Computed values

DFT (PBEsol) run on rhombohedral Ge2Si5C5Sn2 [R3m], substitutional In on the Ge site (In_Ge) (site 2 of 2), substituted fraction x = 1/6 (remark: doubtful: it relaxed to a cell whose proportions differ from the given one's by over 8%) finished: density of states within about 0.4 eV of the Fermi level = 0.179 states/eV per atom
r2SCAN meta-GGA run on trigonal BaMgAu2Al2 [P-3m1], substitutional K on the Ba site (K_Ba), substituted fraction x = 1/9 finished: density of states within about 0.4 eV of the Fermi level = 0.387 states/eV per atom
DFT (PBEsol) run on tetragonal MoCuAl4 [I4/mmm], substitutional Ge on the Al site (Ge_Al), substituted fraction x = 1/16 finished: density of states within about 0.4 eV of the Fermi level = 0.216 states/eV per atom
SCAN+rVV10 run on tetragonal ScPd5In2 [I4/mmm] finished: density of states within about 0.4 eV of the Fermi level = 0.308 states/eV per atom
HSE03 run on tetragonal ZrRhAl5 [P4/mmm], neutral interstitial Rh (Rh_i), 28-atom host supercell finished: density of states within about 0.4 eV of the Fermi level = 0.245 states/eV per atom
r2SCAN meta-GGA run on rhombohedral LiIrPb2O6 [R3] finished: density of states within about 0.4 eV of the Fermi level = 0.364 states/eV per atom
DFT (PBEsol) run on hexagonal Ti5Ge3 [P63/mcm], substitutional La on the Ti site (La_Ti) (15-fold site), substituted fraction x = 1/20 finished: density of states within about 0.4 eV of the Fermi level = 0.785 states/eV per atom
rev-vdW-DF2 run on tetragonal Zr4IrGa [I422], neutral Zr-on-Ir antisite defect (Zr_Ir), 24-atom host supercell finished: density of states within about 0.4 eV of the Fermi level = 1.069 states/eV per atom
AM05 run on rhombohedral ZrP [R3m] finished: density of states within about 0.4 eV of the Fermi level = 0.287 states/eV per atom
HSE06 hybrid DFT run on monoclinic LaPd6Cu6 [C2/m], neutral vacancy on the Cu sublattice (V_Cu) (site 2 of 2), 26-atom host supercell finished: density of states within about 0.4 eV of the Fermi level = 0.223 states/eV per atom
r2SCAN meta-GGA run on monoclinic Ta2SnSe4 [Cm] finished: density of states within about 0.4 eV of the Fermi level = 0.364 states/eV per atom
r2SCAN+rVV10 run on trigonal CoCu3Al6 [P3m1], substitutional Hg on the Al site (Hg_Al) (site 6 of 6), substituted fraction x = 1/18 finished: density of states within about 0.4 eV of the Fermi level = 0.198 states/eV per atom
r2SCAN meta-GGA run on cubic VF3 [Pm-3m], neutral vacancy on the vanadium sublattice (v_V), 32-atom host supercell finished: density of states within about 0.4 eV of the Fermi level = 0.313 states/eV per atom, spin polarisation near the Fermi level = 100 %, net spin moment of the cell = 11 μB, largest spin moment on one atom = 1.738 μB
r2SCAN+rVV10 run on trigonal Mo7CrN8 [P3m1], substitutional Bi on the Mo site (Bi_Mo) (site 3 of 3), substituted fraction x = 1/14 finished: density of states within about 0.4 eV of the Fermi level = 0.379 states/eV per atom, spin polarisation near the Fermi level = -16.48 %, net spin moment of the cell = 4.091 μB, largest spin moment on one atom = 2.116 μB
rMS-RPBEl run on orthorhombic ordered NpOI0.5Br0.5 [Imma] (remark: doubtful) finished: density of states within about 0.4 eV of the Fermi level = 1.617 states/eV per atom, spin polarisation near the Fermi level = 100 %
DFT-LDA run on monoclinic Ga3Al3NAs5 [Pm], neutral vacancy on the Ga sublattice (V_Ga) (site 3 of 3), 24-atom host supercell finished: density of states within about 0.4 eV of the Fermi level = 0.330 states/eV per atom